DFT results

Al5Ni2 (001) surface [#15], thickness t = 9.9 Å
functional: GGA-PBEsol
work function: 4.5 eV

Ga8ZnNi6 (0001) surface [#148], thickness t = 9.7 Å
functional: GGA-PBEsol
work function: 4.5 eV

BaRuIrGe2 [I-4m2], (100) surface, 17.1 Å film
functional: HSE
work function: 3.7 eV

Mo2Ti3WC6 (100) surface [#12], thickness t = 13.7 Å
functional: optB88-vdW
work function: 4.2 eV